crystal & functional & closest Cu contact distance at the base of the step [Å] & Bader charge at the foot of the step [e] & Hirshfeld local magnetic moment magnitude at the bottom of the step [Bohr magnetons] \\
\hline
a single Fe adatom at a B step (with a triangular microfacet) of Cu(111) & r2SCAN+rVV10 & 2.39 & 0.39 & 3.36 \\